r2SCAN+rVV10 gives a gain peak (mostly the bend of NH bonded to two Si; the highest in wavenumber of 3 such) in the infrared difference spectrum (after less before, reacting groups only, field normal to the surface, 20 cm-1 line width) of the step N-H* + SiH2I2 → N-SiH2I* + HI on β-Si3N4(0001) with 6.0 NH2 and 6.0 NH per nm² (1.5 nm² cell) (remark: not checked against measurements; the product may have lower forms) an infrared intensity gained (per cell, as that of one line of the same height) of 92 km/mol. r2SCAN+rVV10 predicts that a gain peak (mostly the Si-H stretch of SiH bonded to three Si) in the infrared difference spectrum (after less before, reacting groups only, field normal to the surface, 20 cm-1 line width) of the step O-H* + HfCl4 → O-HfCl3* + HCl on fully passivated Si(100)-2×1 with one OH on each dimer atom along one side of the row and one H on each along the other (1.2 nm² supercell) (remark: not checked against measurements; this method's intensities are noisy on Si and Ge, and weak ones by twofold or more; the product may have lower forms) has an infrared intensity gained (per cell, as that of one line of the same height) of 6.2 km/mol. r2SCAN+rVV10 predicts that a gain peak (mostly the symmetric C-H stretch of CH3 bonded to Si) in the infrared difference spectrum (after less before, reacting groups only, field normal to the surface, 20 cm-1 line width) of the step O-H* + SiMe3Cl → O-SiMe2Cl* + CH4 on α-cristobalite SiO<sub>2</sub>(101) with a single-silanol density of 4.9 nm⁻² (1.6 nm² supercell) (remark: not checked against measurements; the product may have lower forms) has an infrared intensity gained (per cell, as that of one line of the same height) of 1.1 km/mol.